With GGA-PBE, we obtain for rhombohedral LiBiTi2O6 (R3) ((0001) biaxial strain, ε = -2%) (remark: doubtful) an average electron effective mass of 1.71 m_0. With GGA-PBE, we obtain for rhombohedral ordered In0.5GaAl0.5O3 (R3) (biaxially strained by -1.5% in the (0001) plane, cell otherwise fixed) an average electron effective mass of 0.25 m_0.